DFT results

| Formula | Space group | System | Method | Remark | Static dielectric constant | measured |
|---|---|---|---|---|---|---|
| Mg₃ZnO₄ | Pm3̄m | external pressure of 20 GPa | DFT (LDA) | - | 9 | - |
| boron phosphide | F4̄3m | in the BAs lattice | DFT (LDA) | - | 9 | unstrained BP (cubic, F-43m): static permittivity 11 (298 K) |
| strontium chromate | I4₁/amd | in the CaCrO₄ lattice | DFT-PBEsol | - | 7 | - |
| zinc telluride | F4̄3m | +2% (001) biaxial strain | DFT-PBEsol | doubtful | 12 | unstrained ZnTe (zincblende, F-43m): static permittivity 10.4 |
| InGa2AlO6 | R3 | -1.2% biaxial strain in the (0001) plane | DFT-PBEsol | - | 13 | - |
| NiAs-type magnesium telluride | P6₃/mmc | +2% (101̄0) biaxial strain | revPBE | - | 25 | unstrained MgTe (β, wurtzite, P63mc): static permittivity 6.1 |
| lanthanum oxyfluoride | R3̄m | in the YOF lattice | DFT-PBEsol | - | 10 | - |
| wurtzite beryllium selenide | - | -3% (0001) biaxial strain | DFT-PBEsol | - | 8 | - |
| Al₃P₂As | Imm2 | +2% uniaxial deformation along [001], cell otherwise fixed | DFT-PBEsol | - | 11 | - |
| Si₂GeN₄ | P1 | -0.5% [010] uniaxial strain | DFT-r2SCAN | - | 8 | - |
| antifluorite K2Se | Fm-3m | on the lattice of K2S | DFT-PBE | - | 5 | - |
| SrMg₂N₂ | P3̄m1 | -2.4% (0001) biaxial strain | DFT-PBE | - | 19 | - |
| YLuO₃ | P3m1 | - | DFT-PBEsol | - | 19 | - |
| Y₂ScInN₄ | Cm | +2% (001) biaxial strain, out-of-plane dimension fixed | DFT-r2SCAN | - | 91 | - |
| InScN₂ | P3m1 | +1% [11̄00] uniaxial strain | DFT-PBEsol | - | 13 | - |
| CdMgSe2 | P3m1 | - | DFT-PBE | doubtful | 9 | - |